Simulation summary

KAuCl3 (C2/m) by r2SCAN+rVV10 with independent particles and HSE06's gap (remark: on HSE06's gap) => theoretical maximum solar cell efficiency for a film 30 nm thick 20.6 %, α at λ = 589 nm 39.38 per μm